We ran r²SCAN on a S dopant on a N site (S(N)) in GaN (charge state +1) and found that its off-center displacement of S is 0.03 angstrom. We ran r²SCAN on S on O's site in bixbyite In2O3 [Ia-3] (neutral) and found that its off-center displacement of S is 0.23 angstrom. We ran r²SCAN on a S dopant on an As site (S(As)) in AlAs (charge state +1) and found that its off-center displacement of S is 0.00 angstrom. When a S dopant on an As site (S(As)) in zinc-blende BAs (charge state +1) is calculated with r²SCAN, the off-center displacement of S is 0.00 angstrom.